First-principles data

C5RuSe5 [C2/c] (at 8 GPa) was studied in GGA-PBEsol, where its CBM effective mass equals 0.70 m_e. Within SCAN, ordered Ba0.25Sr0.25Ca0.5Se2 [No. 89] is found to have a CBM effective mass of 0.44 m_e. alpha-tetrafluoromethane (under an applied pressure of 6 GPa) was studied in PBEsol+D3(BJ), where its CBM effective mass equals 0.82 m_e. Within rVV10, carbon diselenide [No. 62] is found to have a CBM effective mass of 1.12 m_e. Mg2Nb2O7 [No. 12] was studied in r²SCAN, where its CBM effective mass equals 1.98 m_e. CsRbLi2SSe [Amm2] was studied in HSE, where its CBM effective mass equals 0.37 m_e. Within r2SCAN+D3(BJ)-ATM, C2H5N11O2 [No. 2] (under an applied pressure of 4.5 GPa) (remark: doubtful) is found to have a CBM effective mass of 6.34 m_e. Within r2SCAN+D3(BJ), Cs2O [R-3m] is found to have a CBM effective mass of 0.38 m_e. Rb2TaNbO6 [Imm2] (on the lattice of K2TaNbO6) was studied in HSE, where its CBM effective mass equals 0.47 m_e. Within r²SCAN, calcium metaborate [No. 66] is found to have a CBM effective mass of 1.17 m_e. Sr2Sc2O5 [No. 123] (ε = -3% along [100], all other strain components zero) was studied in vdW-DF2, where its CBM effective mass equals 0.77 m_e. Within r²SCAN, lead metavanadate [No. 162] (remark: doubtful) is found to have a CBM effective mass of 2.05 m_e. ordered Ga0.2Al0.8As0.4Sb0.6 [No. 119] (-0.5% isotropic strain within the (001) plane) was studied in GGA-PBEsol, where its CBM effective mass equals 0.18 m_e. Mg3Zn3S4Se2 [No. 156] (under uniaxial strain of -1% in the [1-100] direction) was studied in r²SCAN, where its CBM effective mass equals 0.21 m_e. Within rVV10, C2N2Te [No. 64] (under an applied pressure of 4.5 GPa) is found to have a CBM effective mass of 0.77 m_e. Within LDA, ordered Hf0.5Zr0.5O2 [No. 6] is found to have a CBM effective mass of 1.17 m_e.